Calculations on t-elemental selenium (biaxially strained by +1.6% in the (0001) plane) with r²SCAN+D3(BJ) yield a calculated band gap Eg of 1.2 eV. In the lab, unstrained Se (P3121) shows a band gap of 1.8 eV (0 K).
Calculations on InAlPSb (P4̄m2) (at the lattice parameters of InAlAsSb) with r²SCAN (remark: without LO-TO splitting) yield a highest Γ-point phonon frequency of 361 cm-1.
With PBE+D3(BJ), we obtain for ordered ZrS₀.₅Se₁.₅ (P3m1) (at the lattice parameters of Mo₂SSe₃) a density of states N(E) averaged over approximately EF ± 0.2 eV of 0.645 states/eV per atom.
Calculations on rock-salt LaAs (Fm-3m) (-3% biaxial strain in the (001) plane) with revPBE yield a lowest ω_opt(Γ) (< 0 if imaginary) of 83.63 cm-1.
With GFN1-xTB (tight binding), we obtain for ordered MoS₁.₅Se₀.₅ (R3m) (remark: doubtful: it relaxed to a cell whose proportions differ from the given one's by over 8%) a volume of 18 Å3/atom.
With PBE+U, we obtain for Cs₂NaCr₃F₁₂ (R3̄m) a formation enthalpy of -3.1 eV/atom.
Calculations on Sn2GeSi3N8 (C2) (-0.8% biaxial strain in the (001) plane) with PBE yield a maximum distance from N to its first-shell neighbors of 2.035 Å and an out-of-plane strain normal to (001) of 0.501 %.
With r²SCAN+rVV10, we obtain for InGaSe2 (P63mc) (-1.5% biaxial strain in the (0001) plane) an energy difference ΔE with respect to the unstrained lattice of 4.240 meV per atom and a direction-averaged in-plane stress σip (positive for tension) of -1.650 GPa.
With MACE-MPA-0 (machine-learned potential), we obtain for rock-salt yttrium monoarsenide (Fm3̄m) a G_Hill of 50.06 GPa, an E_Hill of 123.2 GPa, an elastic modulus C11 of 171.2 GPa, an elastic modulus C12 of 28.74 GPa, an elastic modulus C44 of 39.40 GPa and a VRH Poisson's ratio of 0.231.
Calculations on NdFeB₃C (Pbam) with PBE yield a length of lattice vector a of 5.755 Å, a lattice constant b of 11.28 Å and a length of lattice vector c of 3.686 Å.
With PBEsol, we obtain for Ni₃Cu₃Sn₂ (Pm) a density of states N(E) averaged over approximately EF ± 0.2 eV of 0.507 states/eV per atom.
Calculations on Al5P2As2Sb (I-4m2) with LDA yield a D_calc of 3.435 g cm⁻³, a nearest-neighbor distance averaged over all atoms of 2.427 Å, a length of lattice vector a of 4.004 Å, a length of lattice vector c of 28.25 Å and an average nearest-neighbor distance at the 4-coordinate Al site of 2.452 Å.
With PBE+U, we obtain for Sr₆Co₃NiO₁₂ (P1) a length of lattice vector a of 6.601 Å, a lattice constant b of 6.630 Å and a length of lattice vector c of 6.632 Å.
Calculations on K₄CuAgP₂ (C2/m) (biaxially strained by +1.5% in the (100) plane) with PBE yield an orientationally averaged effective hole mass (harmonic average) of 1.881 m_0.
Calculations on ordered Sc₀.₅Al₀.₅N (P3m1) with PBEsol (remark: doubtful) yield a me* of 0.80 m_0.
Calculations on an isolated sheet of In₃GaSe₃S (under an in-plane biaxial strain of -2.4%) with LDA yield a calculated band gap Eg of 1.8 eV.
Calculations on In4GaAl2P7 (R3m) with MACE-MPA-0+D3(BJ) (machine-learned potential) yield a G_Hill of 34.94 GPa, an E_Hill of 91.74 GPa, an elastic modulus C11 of 136.0 GPa, an elastic modulus C12 of 58.11 GPa, an elastic modulus C13 of 49.22 GPa and an elastic modulus C33 of 149.6 GPa.
With PBEsol, we obtain for LiTlSnSb₂ (P4̄m2) a calculated band gap Eg of 0.0 eV.
With HSE06@PBE, we obtain for an isolated sheet of molybdenum(IV) selenide (MoSe₂) (under an in-plane biaxial strain of +1%) a valence band maximum below the vacuum level of 5.4 eV.
With LDA, we obtain for InPS₄ (I4̄) an orientationally averaged effective hole mass (harmonic average) of 0.901 m_0.
With r²SCAN, we obtain for Cd₆TeS₃Se₂ (Cm) (biaxially strained by -1% in the (001) plane) a maximum distance from S to its first-shell neighbors of 2.581 Å and an out-of-plane strain normal to (001) of 1.212 %.
With PBE, we obtain for Cu₂InAlO₄ (P3̄m1) (under 1.5 GPa pressure) a ΔV/V0 of -1.132 %.
Calculations on a sheet of HfZrS4 with PBE yield an orientationally averaged effective hole mass (harmonic average) of 0.262 m_0.
With PBEsol, we obtain for Al4P3As (Amm2) a polycrystalline longitudinal elastic wave velocity vl of 7.220 km/s, a transverse elastic wave velocity in the polycrystal of 4.027 km/s and a θD from the mean sound velocity of 483.6 K.